First-principles data

compound; symmetry; case; expt.; functional; remark; formation energy per atom [eV/atom]
PtIr; R-3m; -; -; DFT-PBEsol; -; 0.1
SnGeSi4; C2221; -; -; DFT (LDA); doubtful: it relaxed to a cell whose proportions differ from the given one's by over 8%; 0.1
Fe2Ni3; Immm; -; -; MACE-MPA-0 (machine-learned potential); -; 0.0
InGaSeTe; R3m; -; -; PBE+D3(BJ); -; -0.3
CuPt-ordered In2PAs; R3m; -; -; DFT (LDA); doubtful: it includes the strain energy of another functional's geometry; -0.2
HfZrVSe6; P3m1; -; -; SevenNet-l3i5 (machine-learned potential); doubtful: it includes the strain energy of another functional's geometry; -0.8
Re3MoS3Se2Te3; Cm; -; -; PBE+D3(BJ); -; -0.3
ScGeSbTe4; R3m; 2D sheet, number of layers: 1; -; RPBE; doubtful: it includes the strain energy of another functional's geometry; -0.3
BaCuO3; P63/mmc; -; -; DFT-PBEsol; -; -1.4
Ca6As2I2ClBr3; P-4m2; -; -; DFT-PBEsol; -; -1.8
Ta5Nb3C2N2; Pm; -; -; MS2; doubtful: it includes the strain energy of another functional's geometry; -0.7
LGSe (LiGaSe2); R3m; -; -; MS2; doubtful: it includes the strain energy of another functional's geometry; -0.8
HfSnS2Se2; P2/m; -; -; DFT (LDA); doubtful: it includes the strain energy of another functional's geometry; -0.9
VSnS2Se2; Pm; -; -; PET-OMat-S (machine-learned potential); doubtful: it includes the strain energy of another functional's geometry; -0.5
chalcopyrite silver thiogallate; I-42d; -; formation enthalpy -302.8 kJ/mol (298 K, EMF); PET-OMat-S (machine-learned potential); -; -0.5
Ba2SrPbTi4O12; Cm; -; -; MACE-MPA-0 (machine-learned potential); -; -3.1
VHfS4; P2/m; 2D sheet, number of layers: 1; -; DFT (LDA); doubtful; -1.2
La2Si3O9; P63/m; -; -; DFT (LDA); -; -3.5
Sn3PbSi4C5Ge3; Pm; -; -; DFT (LDA); doubtful: it includes the strain energy of another functional's geometry; 0.6
Pt2GeSi; Pmc21; -; -; r²SCAN+SOC; doubtful: it includes the strain energy of another functional's geometry; -0.5
ScInAlN3; P3m1; -; -; DFT-PBEsol; -; -1.0
PbB2C2; I4/mcm; -; -; SevenNet-0 (machine-learned potential); -; 0.3
MgCd3O4; Pm; -; -; SevenNet-l3i5+D3(BJ) (machine-learned potential); -; -1.4
Hf3TeSe2S3; -; 2D sheet; -; DFT-PBEsol; -; -1.4